Computed values

DFT (r2SCAN) predicts that triclinic AuScGeO$_{5}$ [P$\bar{1}$, No. 2] has a density of 7.16 g/cm³ and a cohesive energy of 4.99 eV/atom. DFT (r2SCAN) predicts that Ba3ZnP3 [P1] (no spin) has a density of 4.68 g/cm³, a cohesive energy of 3.57 eV/atom and a states at Fermi level of 0.195 per eV per atom. r²SCAN+U predicts that NiPd2O5 [P-1] has a density of 6.68 g/cm³ and an energy above competing phases of 16 meV/atom. r²SCAN+U predicts that monoclinic BaW$_{2}$O$_{6}$ [C2/m, No. 12] has a density of 7.08 g/cm³ and an energy above competing phases of 68 meV/atom. r²SCAN+rVV10 predicts that monoclinic GeMoSe$_{5}$ [P2$_{1}$/c, No. 14] has a density of 5.02 g/cm³, an energy above competing phases of 24 meV/atom and a cohesive energy of 3.80 eV/atom. DFT (r2SCAN) gives Al4GeC2 [R-3m] a density of 3.40 g/cm³, an energy above competing phases of 112 meV/atom, a cohesive energy of 4.82 eV/atom and a states at Fermi level of 0.11 per eV per atom. DFT (r2SCAN) gives rhombohedral La$_{2}$VAl$_{3}$ [R$\bar{3}$m, No. 166] a density of 5.03 g/cm³, a cohesive energy of 4.30 eV/atom and a states at Fermi level of 0.449 per eV per atom. DFT (r2SCAN) gives monoclinic Ta$_{5}$C$_{3}$ [C2/m, No. 12] a density of 14.84 g/cm³, an energy above competing phases of -2 meV/atom, a cohesive energy of 8.54 eV/atom and a states at Fermi level of 0.22 per eV per atom. DFT (r2SCAN) gives monoclinic CuSc$_{2}$O$_{4}$ [P2$_{1}$/c, No. 14] a density of 4.47 g/cm³. r²SCAN+U predicts that monoclinic Ti$_{2}$TcO$_{6}$ [P2$_{1}$/c, No. 14] has a density of 5.07 g/cm³ and an energy above competing phases of 7 meV/atom. DFT (r2SCAN) predicts that cubic Sn$_{16}$Ge [Fd$\bar{3}$m, No. 227] (spin-paired calculation) has a density of 4.89 g/cm³ and a cohesive energy of 3.26 eV/atom. r²SCAN+U+rVV10 predicts that orthorhombic Bi$_{2}$CoO$_{5}$ [Cmc2$_{1}$, No. 36] has a density of 8.06 g/cm³ and an energy above competing phases of 106 meV/atom. DFT (r2SCAN) predicts that Ti4Ta7Mn [P4/mmm] has a density of 12.03 g/cm³, an energy above competing phases of 83 meV/atom, a cohesive energy of 6.42 eV/atom and a states at Fermi level of 1.35 per eV per atom. r²SCAN+U predicts that Ni2Rh2O5 [C2/c] has a density of 7.42 g/cm³ and an energy above competing phases of 109 meV/atom. DFT (r2SCAN) predicts that orthorhombic Cu$_{7}$O$_{4}$(AsO$_{4}$)F$_{4}$ [Fdd2, No. 43] has a density of 5.64 g/cm³, an energy above competing phases of 54 meV/atom and a cohesive energy of 3.94 eV/atom. r²SCAN+U+rVV10 predicts that tetragonal CoSbO$_{2}$(PO$_{4}$) [I4$_{1}$/amd, No. 141] has a density of 5.11 g/cm³ and an energy above competing phases of 120 meV/atom. DFT (r2SCAN) gives trigonal Fe$_{2}$Rh$_{3}$Si [P$\bar{3}$m1, No. 164] a density of 9.56 g/cm³, an energy above competing phases of 35 meV/atom, a cohesive energy of 5.51 eV/atom and a states at Fermi level of 0.42 per eV per atom. DFT (r2SCAN) predicts that Y2NbO5 [P-1] has a density of 5.49 g/cm³, an energy above competing phases of 14 meV/atom and a cohesive energy of 7.13 eV/atom. r²SCAN+rVV10 gives monoclinic BiRuO$_{4}$ [C2/c, No. 15] a density of 8.52 g/cm³ and a cohesive energy of 4.70 eV/atom. DFT (r2SCAN) gives monoclinic YGeO$_{3}$ [P2$_{1}$/c, No. 14] a density of 4.83 g/cm³, an energy above competing phases of 178 meV/atom and a cohesive energy of 5.97 eV/atom. DFT (r2SCAN) predicts that monoclinic Ag$_{2}$IrGa [P2/m, No. 10] (spin-paired calculation) has a density of 12.76 g/cm³, a cohesive energy of 4.08 eV/atom and a states at Fermi level of 0.238 per eV per atom. DFT (r2SCAN) predicts that hexagonal NbWFe$_{4}$ [P6$_{3}$mc, No. 186] has a density of 10.36 g/cm³, an energy above competing phases of 82 meV/atom, a cohesive energy of 5.45 eV/atom and a states at Fermi level of 0.61 per eV per atom. DFT (r2SCAN) predicts that monoclinic Ca$_{2}$GaSnN$_{3}$ [P2$_{1}$/m, No. 11] has a density of 4.78 g/cm³, an energy above competing phases of 48 meV/atom and a cohesive energy of 4.25 eV/atom. r²SCAN+rVV10 predicts that AgNbSiS4 [Pm] has a density of 4.19 g/cm³, an energy above competing phases of 35 meV/atom, a cohesive energy of 4.70 eV/atom and a states at Fermi level of 0.16 per eV per atom.